DFT results

Within r2SCAN, a Ga atom (bonded to 4 O; 3.20 Å from the defect) at interstitial H (charge +1; as a hydroxyl; nearest metals Ga at 2.3 Å, Ga at 2.3 Å, Ga at 2.8 Å, Ga at 2.8 Å and Ga at 3.2 Å) in amorphous Ga2O3 (remark: such values missed their lab check; a learned potential made the glass) is found to have a NQCC C_Q for Ga-71 of 10.5 MHz and an electric field gradient asymmetry parameter of 0.50.
Within HSE06 on r2SCAN geometries, a Ga atom (bonded to 4 O at 1.83 to 1.89 Å) in a-InGaZnO (In:Ga:Zn = 2:1:1) (defect-free, quenched sample 5) (remark: such values missed their lab check; a learned potential made the glass) is found to have a NQCC C_Q for Ga-71 of -17.6 MHz.